Computed values

At the r2SCAN+rVV10 level, isolated Rh(ads) at step B (triangular microfacet) of Zn(0001) (remark: this method missed its lab check on barriers; probably depends on the cell's size) shows a terrace migration energy for hopping, upper terrace of 1.087 eV. At the DFT-r2SCAN level, wurtzite GaN with Ca on 16.7% of the cation sites and Si on 16.7% of the cation sites ((0001) film at 0% biaxial strain, one quasi-random Ga32Ca8Si8N48 cell) (remark: not checked against measurements) shows an a of 3.241 Å and a unit-cell parameter c of 5.217 Å. According to r2SCAN+rVV10, perovskite BaZrO3 with 2 substitutional Sc_Zr and 1 V_O in 8 formula units (most stable ordering identified (P4/mmm), optimized at zero stress) (remark: not checked against measurements; its symmetry isn't settled) has a largest deviation of O from its ideal lattice site of 0.15 Å. At the DFT-HSE06 level, F on N's site with added H near the interface of Al2O3 on GaN(0001) (0.4 Å into the GaN from interface 1, the Ga face, (0001), of GaN against Al2O3) (remark: one site in one model; includes a wider rearrangement of the stack; this method missed its lab check) shows a defect transition level (+1/-1) above E_V of GaN of 3.05 eV.